First-principles data

According to r2SCAN, the (012) surface plane of 4M-yttrium fluoroselenide (top layer F, then Se) has a tensile surface stress averaged over directions of 1.3 N/m.

According to r2SCAN, the (111) surface plane of L12 PtFe$_3$ (top layer PtFe3, then PtFe3) has a tensile surface stress averaged over directions of 2.3 N/m.

At the r2SCAN level, the (110) surface of BaRh2Si2 (P21/c) (ending in Ba over BaSi) shows a tensile surface stress averaged over directions of 0.3 N/m.

At the r2SCAN level, the (0001) surface of NbGe2 (P6222) (ending in NbGe2 over NbGe2) shows a tensile surface stress averaged over directions of 2.7 N/m.

At the r2SCAN level, the (010) surface plane of Pd$_4$Si (Cmmm) (top layer 2 Pd, then Si) shows a tensile surface stress averaged over directions of 2.2 N/m.

At the r2SCAN level, the (001) surface plane of CrKP$_2$S$_7$ (C2) (top layer a half layer of K, then S) shows a tensile surface stress averaged over directions of 0.0 N/m.

At the r2SCAN level, the (001) surface plane of Ag$_2$Ca (Imma) (top layer 2 Ag, then Ca) shows a tensile surface stress averaged over directions of 0.9 N/m.

According to r2SCAN, the (101) surface plane of MoTi$_4$C$_4$ (I4/m) (top layer Ti, then C and Ti) has a tensile surface stress averaged over directions of 0.5 N/m.

At the r2SCAN level, the (001) surface plane of strontium selenite (SrSeO$_3$) (P2$_1$/m) (top layer O, then Se) shows a tensile surface stress averaged over directions of 0.8 N/m.

According to r2SCAN, the (101) surface plane of scheelite-type strontium molybdate (top layer Sr, then O) has a tensile surface stress averaged over directions of -0.1 N/m.

According to r2SCAN, the (01-12) surface of YbAgO2 (R-3m) (ending in O over YbAg) has a tensile surface stress averaged over directions of 0.1 N/m.

According to r2SCAN+rVV10, the (100) surface plane of sulfur trioxide (SO$_3$) (P2$_1$/c) (top layer 2 O, then S) has a tensile surface stress averaged over directions of 0.0 N/m.

At the r2SCAN level, the (010) surface plane of double perovskite IrNiLa$_2$O$_6$ (top layer a half layer of O, then a half layer of O and La) shows a tensile surface stress averaged over directions of -0.7 N/m.

According to r2SCAN, the (001) surface of Gd2CoGe2 (C2/m) (ending in Gd over Ge) has a tensile surface stress averaged over directions of 1.6 N/m.

At the r2SCAN level, the (100) surface of Cu2HfTe3 (C2/m) (ending in Cu over Te) shows a tensile surface stress averaged over directions of -0.3 N/m.

At the r2SCAN level, the (10$\bar{1}$0) surface plane of SnPtEr (P$\bar{6}$2m) (top layer Er, then Pt) shows a tensile surface stress averaged over directions of 1.4 N/m.

At the r2SCAN level, the (100) surface plane of CoZr$_4$P (P4/mcc) (top layer a half layer of P, then Zr) shows a tensile surface stress averaged over directions of -0.1 N/m.

At the r2SCAN level, the (102) surface plane of InZnMg$_2$ (P4/mmm) (top layer Mg, then ZnIn) shows a tensile surface stress averaged over directions of 1.5 N/m.

According to r2SCAN, the (100) surface plane of Ga$_3$Ti$_2$ (P4/m) (top layer a half layer of Ga, then Ga and Ti) has a tensile surface stress averaged over directions of 2.4 N/m.

At the r2SCAN level, the (120) surface plane of Bi$_6$Ca$_4$O$_{13}$ (Amm2) (top layer 3 O, then Ca) shows a tensile surface stress averaged over directions of -0.3 N/m.

At the r2SCAN level, the (001) surface plane of Cu$_2$Ti (Cmcm) (top layer Cu2Ti, then Cu2Ti) shows a tensile surface stress averaged over directions of 2.4 N/m.

According to r2SCAN, the (311) surface of CmPt2 (Fd-3m) (ending in half a plane of Pt over Cm) has a tensile surface stress averaged over directions of 1.5 N/m.

According to r2SCAN, the (10$\bar{1}$0) surface plane of Zn$_3$IrSc$_3$Ge$_2$ (P$\bar{6}$2m) (top layer Sc, then Ge) has a tensile surface stress averaged over directions of 0.7 N/m.

At the r2SCAN level, the (010) surface plane of Fe$_4$ScSi$_2$ (Pnnm) (top layer a half layer of Sc, then Fe) shows a tensile surface stress averaged over directions of 0.4 N/m.

According to r2SCAN, the (101) surface of CuZn2InSe4 (I-42m) (ending in half a plane of Cu over Se) has a tensile surface stress averaged over directions of -0.1 N/m.

According to r2SCAN, the (100) surface plane of TlMg$_2$Li (Fm$\bar{3}$m) (top layer a half layer of Mg, then LiTl) has a tensile surface stress averaged over directions of 0.9 N/m.

At the r2SCAN level, the (101) surface plane of La$_2$C$_2$Cl (C2/c) (top layer La, then C$_2$Cl) shows a tensile surface stress averaged over directions of 0.9 N/m.

At the r2SCAN level, the (110) surface plane of Pt$_8$Ni (I4/mmm) (top layer 3 Pt, then NiPt$_2$) shows a tensile surface stress averaged over directions of 2.9 N/m.

At the r2SCAN level, the (023) surface plane of Bi$_2$CaO$_5$ (Cmcm) (top layer O, then O and O) shows a tensile surface stress averaged over directions of 0.8 N/m.

According to r2SCAN+U, the (010) surface plane of Mn$_2$BaO$_3$ (Immm) (top layer Mn2BaO3, then Mn2BaO3) has a tensile surface stress averaged over directions of 2.2 N/m.

According to r2SCAN, the (101) surface plane of PtCaSi (Pnma) (top layer 2 Ca, then Pt) has a tensile surface stress averaged over directions of 1.1 N/m.

According to r2SCAN, the (010) surface plane of epsilon-SnAg$_3$ (top layer a half layer of AgSn, then 2 Ag) has a tensile surface stress averaged over directions of 0.8 N/m.